According to PBEsol, the (001) surface of ZrTiO4 (P2/c) (12.7 Å film) has an ionization energy of 6.14 eV.
According to RPBE, the (001) surface of PbBi (Fm-3m) (12.8 Å film) (remark: doubtful: it includes the strain energy of another functional's geometry) has a surface energy of -0.07 J/m².
According to PBEsol, Si-site Ge (Ge_Si) (3-fold site) in ordered Si0.5Sn0.5 (Ama2) (1 in 16) has a density of states within about 0.4 eV of the Fermi level of 0.404 states/eV per atom.
At the PBEsol level, the (110) surface of B2 NiAl (Pm-3m) (6.1 Å film) shows a mean distance to the nearest neighbour of 2.435 Å, a distance between the film's outermost nuclei of 4.215 Å and a shortest distance between two atoms of 2.385 Å.
At the PBEsol level, As-site Si (Si_As) (site 3 of 3) in InGaPAs (P1) (1 in 6) shows a lattice constant a of 4.008 Å, a lattice constant b of 6.772 Å, a lattice constant c of 10.73 Å, a mean distance from the doped site to its 4 nearest neighbours of 2.490 Å and a change in volume per atom of -0.653 %.
According to r²SCAN+D3(BJ), Sc3In2GaN6 (R3) has a formation energy of -1.12 eV per atom.
According to PBE, the (11-20) surface of TaNbCN (R3m) (7.9 Å film) has a mean distance to the nearest neighbour of 2.096 Å, a distance between the film's outermost nuclei of 6.391 Å and a shortest distance between two atoms of 2.042 Å.
At the PBEsol level, TiMoN2 (P-6m2) shows an elastic Debye temperature of 858.6 K.
At the r²SCAN level, the (110) surface of ordered Mg0.2Zn0.8O (I4/mmm) (8.5 Å film) shows a mean distance to the nearest neighbour of 2.112 Å, a distance between the film's outermost nuclei of 6.444 Å and a shortest distance between two atoms of 2.080 Å.
According to PBEsol, the (010) surface of AgCuAl (Imm2) (4.8 Å film) has a mean distance to the nearest neighbour of 2.557 Å, a distance between the film's outermost nuclei of 3.299 Å and a shortest distance between two atoms of 2.471 Å.
At the r²SCAN level, a two-dimensional structure of boron nitride (BN) (P-6m2) (4 layers) (remark: doubtful) shows an electron affinity of 1.21 eV. Experiment gives BN (cubic, F-43m) an electron affinity of -0.3 eV.
According to PBEsol, the (110) surface of HfTiSi4 (F222) (6.3 Å film) has a surface energy of 2.38 J/m².